Calculated properties

1. TiSiO4 (space group P-421m): GGA-PBE cell volume per atom 9 Å3/atom
2. ordered Ba0.5Sr0.5Hf0.5Ti0.5O3 (space group F-43m, cubic), under an applied pressure of 5 GPa: CHGNet 0.3.0 (machine-learned potential) cell volume per atom 13 Å3/atom
3. stannite Cu2S4SnZn: GGA-PBEsol elastic stiffness c44 42.66 GPa
4. Al3AsN2 (space group P3m1, trigonal): GGA-PBE (remark: doubtful) c-axis Drude plasma frequency 3.447 eV, ρ0 × λ (∥ c) 27.25 10⁻¹⁶ Ω m²
5. Si5Sn (space group P3m1, trigonal), under an applied pressure of 3 GPa: GGA-PBEsol lattice constant a 3.921 Å, c 9.659 Å, D_calc 3.346 g cm⁻³, avg. NN distance rNN 2.360 Å, mean Sn-site bond distance (CN = 4) 2.502 Å
6. Ge11Sn (space group P3m1): GGA-PBE bulk elastic modulus 56 GPa
7. ZnSnN2 (space group R3m): MACE-MPA-0 (machine-learned potential) lowest zone-center optical phonon frequency (negative if imaginary) 82.92 cm^-1
8. CdO6Zn5 (space group P3m1, trigonal): GGA-PBE calculated smallest direct gap 0.255 eV
9. SnGeSSe3 (space group P3m1), +2% uniaxial strain along [1-100]: HSE06 hybrid DFT calculated smallest direct gap 1.152 eV
10. ordered Mg0.5Cd0.25Zn0.25O (space group Pm, monoclinic): AM05 me* 0.22 m_0
11. Fe2Ni4PdPt (space group Amm2, orthorhombic), -1.5% [001] uniaxial strain: EAM (force field) E_strain 0.636 meV/atom, uniaxial stress (tension positive) -1.106 GPa
12. AlCoNi (space group F-43m, cubic), -0.75% equibiaxial strain in (001): EAM (force field) E_strain 0.736 meV/atom, mean in-plane stress σ∥ (positive = tensile) -1.153 GPa